Simulation summary

r2SCAN meta-GGA gives anilite Cu₇S₄ a net spin moment of 0.00 μ_B/atom.